Computed values

Formula & Symmetry & Theory & Bulk modulus B$_{0}$ [GPa] \\
\hline
Au1 La1 Sb2 & P4/nmm & DFT (r2SCAN) & 69 \\
Cl2 F5 Fe2 Rb1 & P2$_{1}$/m & r²SCAN+rVV10 & 19 \\